When FeVAsO6 (P42nm) is calculated with r2SCAN+U shifted to the HSE06 gap, the refractive index at 589 nm (across c) is 2.42 and the refractive index at 589 nm (along c) is 2.56.
When monoclinic NiFeSe4 (C2/m, No. 12) is calculated with r2SCAN+rVV10, the field gradient Vzz (Ni) is 1.77 ×10²¹ V/m², the field gradient's asymmetry (Ni) is 0.71, the quadrupole coupling size (Ni) is 6.94 MHz, the highest NQR line (Ni) is 3.75 MHz, the field gradient Vzz (Fe) is -8.23 ×10²¹ V/m² and the field gradient's asymmetry (Fe) is 0.23.
We ran r²SCAN on monoclinic Ca2Mn2Si2C (C2/m, No. 12) and found that its mean Bader charge (Ca) is 1.39 e, its mean Bader charge (Mn) is 0.42 e, its mean Bader charge (Si) is -1.07 e and its mean Bader charge (C) is -1.47 e.
When monoclinic Cs2LuF5 (C2/m, No. 12) is calculated with r2SCAN shifted to the HSE06 gap, the refractive index at 589 nm (at 57° from c) is 1.49, the refractive index at 589 nm (along b) is 1.50 and the refractive index at 589 nm (at 28° from a) is 1.50.
When rhombohedral Ca2AgRh3O8 (R3m, No. 160) is calculated with r²SCAN, the magnetic moment is 0.0 μB per atom.
We ran r²SCAN on hexagonal V3Se4 (P63/m, No. 176) and found that its nearest neighbours (V–Se) is 2.52 Å.
When Sr2RhPtGa4 (Amm2) is calculated with r²SCAN, the absorption of a small sphere in water (400 to 700 nm) is 27 μm²/μm³ and the absorption of a small sphere in water (700 to 1350 nm) is 5.7 μm²/μm³.
We ran r²SCAN on tetragonal TiRu3Ga2 (P4/mmm, No. 123) and found that its mean interband ε2 from 800 to 2500 nm is 11.
When hexagonal CaMg3Rh2 (P6/mmm, No. 191) is calculated with r²SCAN, the width of hyperbolic range is 0.00 eV and the mean interband ε2 from 800 to 2500 nm is 29.
When monoclinic C6H6NNaO3S (P21/c, No. 14) is calculated with r2SCAN+rVV10, the electrons per atom (filled shells, C 2p) is 2.9, the band centre from the valence band top (filled shells, C 2p) is -5.04 eV, the electrons per atom (filled shells, O 2p) is 4.9, the band centre from the valence band top (filled shells, O 2p) is -3.92 eV, the electrons per atom (filled shells, N 2p) is 4.1 and the band centre from the valence band top (filled shells, N 2p) is -5.37 eV.
We ran r²SCAN on orthorhombic Sc6Pd5Ag (Immm, No. 71) and found that its reflectance (450 nm) is 22 %, its reflectance (550 nm) is 39 %, its reflectance (633 nm) is 59 % and its reflectance (650 nm) is 61 %.
We ran r²SCAN on hexagonal Hf5Si4 (P63/mcm, No. 193) and found that its reflectance (450 nm) is 48 %, its reflectance (550 nm) is 51 %, its reflectance (633 nm) is 52 % and its reflectance (650 nm) is 53 %.
We ran r²SCAN on hexagonal Sc2Al (P63/mmc, No. 194) and found that its mean field temperature is 158 K, its Curie Weiss temperature is 158 K and its magnon bandwidth is 204 meV.
We ran r²SCAN on orthorhombic Ag2Au6Ge (Cmmm, No. 65) and found that its interband ε2 (0.5 eV) is 100, its interband ε2 (0.75 eV) is 66, its interband ε2 (1 eV) is 50, its interband ε2 (1.25 eV) is 32, its interband ε2 (1.5 eV) is 22 and its interband ε2 (2 eV) is 8.4.
We ran r²SCAN on monoclinic Y3In2Al2 (C2/m, No. 12) and found that its nearest neighbours (Al–Al) is 2.65 Å, its nearest neighbours (In–Al) is 2.76 Å and its nearest neighbours (Y–In) is 3.11 Å.
When Nb2CuZn (P4/mmm) is calculated with r²SCAN, the mean interband ε2 from 800 to 2500 nm is 29.
We ran r2SCAN+rVV10 on C38H24Co2N6O10 (P-1) and found that its electrons per atom (filled shells, N 2p) is 3.5, its band centre from the valence band top (filled shells, N 2p) is -5.56 eV, its electrons per atom (filled shells, H 1s) is 0.7, its band centre from the valence band top (filled shells, H 1s) is -6.68 eV, its electrons per atom (filled shells, Co 3d) is 7.2 and its band centre from the valence band top (filled shells, Co 3d) is -1.85 eV.
We ran r²SCAN on orthorhombic ZrTa5Mo6 (Immm, No. 71) and found that its volume is 17 Å³ per atom.
We ran HSE06 on CaCrP2O7 (P-1) and found that its calculated band gap is 4.5 eV.
When orthorhombic KCu(CO3)F (Pmc21, No. 26) is calculated with r2SCAN+U, the nearest neighbours (C–O) is 1.27 Å, the nearest neighbours (Cu–O) is 1.92 Å, the nearest neighbours (Cu–F) is 2.00 Å and the nearest neighbours (K–O) is 2.70 Å.
When Rh2MnIn (P4/mmm) is calculated with r²SCAN, the volume is 15 Å³ per atom.
We ran r2SCAN+U+rVV10 shifted to the HSE06 gap on monoclinic WCl5 (C2/m, No. 12) and found that its calculated onset above band gap is 0.18 eV, its onset of direct absorption at 10 per μm is 2.71 eV, its direct absorption at 589 nm is 0.86 per μm and its efficiency of an ideal solar cell 0.5 μm thick by direct absorption is 21.9 %.
We ran r²SCAN on NiIr2Ga3 (P4/mmm) and found that its states at the Fermi level per eV per atom of its element (Ni 3d) is 0.55, its states at the Fermi level per eV per atom of its element (Ir 5d) is 0.28, its states at the Fermi level per eV per atom of its element (Ga 4s) is 0.061 and its states at the Fermi level per eV per atom of its element (Ga 4p) is 0.13.
We ran r²SCAN on rhombohedral Pt2AuZn (R-3m, No. 166) and found that its volume is 15 Å³ per atom.